AgPd2 (space group I4/mmm, no. 139); r2SCAN; color coordinate L* 83; CIE a* 0.00; CIELAB b* 6; C* 6
SnInRh (space group I4/mmm, no. 139); r2SCAN; color coordinate L* 74; CIE a* 1; CIELAB b* 3; C* 3
CuPt2Si4 (space group R-3m, no. 166); r2SCAN; color coordinate L* 79; CIE a* -1; CIELAB b* 5; C* 5
Al3Cu6PdLa2 (space group P2/m, no. 10); r2SCAN; color coordinate L* 76; CIE a* 5; CIELAB b* 1; C* 5
Ni5Cu2Ga (space group I4/mmm); r2SCAN; color coordinate L* 85; CIE a* -1; CIELAB b* 5; C* 5
CaLa2Au3 (space group Cmmm); r2SCAN; color coordinate L* 83; CIE a* -9; CIELAB b* 22; C* 24
ZnPt3Ba4 (space group Pmm2, no. 25); r2SCAN; color coordinate L* 72; CIE a* 0.00; CIELAB b* 0.00; C* 0.00
CrLaAs2 (space group R-3m, no. 166); r2SCAN; color coordinate L* 73; CIE a* 2; CIELAB b* 2; C* 2
Co23Zr6 (space group Fm-3m, no. 225); r2SCAN; color coordinate L* 81; CIE a* -1; CIELAB b* 0.00; C* 1
Ti4C2ON (space group R-3m, no. 166); r2SCAN; color coordinate L* 59; CIE a* 12; CIELAB b* -3; C* 13
Al4Ag6Sr (space group P-6m2, no. 187); r2SCAN; color coordinate L* 85; CIE a* 4; CIELAB b* 2; C* 4
Mn5V4Si (space group P4/mmm, no. 123); r2SCAN; color coordinate L* 75; CIE a* 2; CIELAB b* 0.00; C* 2
Y2ScMgC (space group P4/mmm); r2SCAN; color coordinate L* 73; CIE a* 2; CIELAB b* -4; C* 4
V6RhSn (space group Pm-3); r2SCAN; color coordinate L* 84; CIE a* 1; CIELAB b* 3; C* 3
Sc2VC3 (space group Pbam); r2SCAN; color coordinate L* 68; CIE a* 1; CIELAB b* 2; C* 3
GaMn2MoN (space group P4/mmm, no. 123); r2SCAN; color coordinate L* 78; CIE a* 0.00; CIELAB b* 3; C* 3
Ga4Au7Ca3 (space group C2/m, no. 12); r2SCAN; color coordinate L* 83; CIE a* 2; CIELAB b* 1; C* 2
Ti3WB4 (space group Pm); r2SCAN; color coordinate L* 76; CIE a* -1; CIELAB b* 2; C* 2
Al2Pd8Ti (space group Immm, no. 71); r2SCAN; color coordinate L* 83; CIE a* 0.00; CIELAB b* -2; C* 2
ZnAg3Ba4 (space group Pmm2, no. 25); r2SCAN; color coordinate L* 78; CIE a* 0.00; CIELAB b* 11; C* 11
Nb3SeS3 (space group P63/m, no. 176); r2SCAN; color coordinate L* 71; CIE a* -4; CIELAB b* 1; C* 4
Zr5Mn4Ir (space group P4/mmm); r2SCAN; color coordinate L* 82; CIE a* -1; CIELAB b* 8; C* 8
Ga3NiCa (space group Cmcm, no. 63); r2SCAN; color coordinate L* 79; CIE a* 2; CIELAB b* 5; C* 6
RhV11 (space group Immm, no. 71); r2SCAN; color coordinate L* 80; CIE a* 1; CIELAB b* 3; C* 3